Calculated properties

Task: estimate the r2SCAN meta-GGA result for AgCuAl$_{2}$O$_{4}$ in P-6m2, #187.
Answer: formation energy -2.23 eV/atom

Q: What does r2SCAN meta-GGA give for a random substitutional alloy of Mg$_{0.893}$Cd$_{0.107}$SiAs$_{2}$ in I-42d, #122?
A: The formation energy is -0.40 eV/atom.

Task: estimate the r2SCAN meta-GGA result for a random alloy of Zn0.875Mg0.125GeP2 in I-42d.
Answer: formation energy -0.30 eV/atom

Q: What does r2SCAN meta-GGA give for a random substitutional alloy of Rh$_{0.5}$Ir$_{0.5}$O$_{2}$ in P4$_{2}$/mnm, #136?
A: The formation energy is -0.97 eV/atom.

Task: estimate the r2SCAN+rVV10 result for a random alloy of Si0.938Cr0.062Se2 in P21/c.
Answer: formation energy -0.48 eV/atom

Task: estimate the r2SCAN+rVV10 result for a random substitutional alloy of Sc$_{2}$Te$_{2.25}$Se$_{0.75}$ in Fddd, #70.
Answer: formation energy -1.56 eV/atom

Q: What does r2SCAN meta-GGA give for a random alloy of Ti0.476Hf1.524Cu in I4/mmm?
A: The formation energy is -0.13 eV/atom.

Q: What does r2SCAN+U give for a random substitutional alloy of Mg$_{0.25}$Ni$_{0.75}$PdF$_{6}$ in R-3, #148?
A: The formation energy is -1.95 eV/atom.